{"formula": "BaCaAg2As2", "sg": "P-3m1", "xc": "HSE06", "formation enthalpy [eV per atom]": -0.89}
{"formula": "Na3CrO4", "sg": "I-42m", "case": "(100) surface, 10.0 Å film", "xc": "HSE06", "remark": "doubtful", "electron affinity χ [eV]": 3.72}
{"formula": "ζ′-Au5Sn", "case": "substitutional In on the Au site (next to 10 Au and 2 Sn), 1 of 20 replaced", "xc": "LDA", "remark": "doubtful", "D(E) averaged from about 0.4 eV below to about 0.4 eV above EF [states/eV per atom]": 0.259}
{"formula": "ScHfZn2", "case": "(110)-oriented slab, ~9 Å thick, outermost Hf replaced by Y", "xc": "BEEF-vdW", "D(E) averaged from about 0.2 eV below to about 0.2 eV above EF [states/eV per atom]": 1.053}
{"formula": "HgGeF6", "sg": "R-3", "xc": "optB88-vdW", "calculated max. energy gap near EF [eV]": 2.771, "calculated energy gap between occupied and unoccupied states [eV]": 2.771}
{"formula": "cubic Ti2WAl(110)", "sg": "Fm-3m", "case": "t_film = 4.5 Å", "xc": "HSE12", "work function Φ [eV]": 4.00}
{"formula": "monoclinic Ta4Nb2TiC7", "sg": "Cm", "case": "neutral Nb vacancy (site 1 of 2), 42 atoms per supercell", "xc": "HSE06", "D(E) averaged from about 0.4 eV below to about 0.4 eV above EF [states/eV per atom]": 0.228}
{"formula": "orthorhombic TaAu5(010)", "sg": "Amm2", "case": "t_film = 4.2 Å", "xc": "PET-OMAD-S (machine-learned potential)", "surface formation energy [J/m^2]": 1.46}